Calculated properties

* ordered CdBeSe0.5Te1.5 (P3m1, No. 156): HSE03 calculated band gap 1.35 eV
* CsGaCl3 (P-1, No. 2): DD-RSH-CAM calculated band gap 7.09 eV
* ZnHgAl (P4/nmm, No. 129): DFT-HSE06 calculated band gap 0.00 eV
* Heusler TiFe2Sn (Fm-3m), +1.8% shear strain between [001] and [110]: vdW-DF3-opt2 calculated band gap 0.00 eV
* Cd2Zn5Te7 (R3m, No. 160): DFT-r2SCAN calculated band gap 1.37 eV
* Co3NiMn4 (Im-3m, No. 229): HSEsol calculated band gap 0.00 eV
* Ca2MgSe3 (Cc, No. 9): HSEsol calculated band gap 3.73 eV
* lithium niobate-type ZnGeO3: HISS calculated band gap 5.12 eV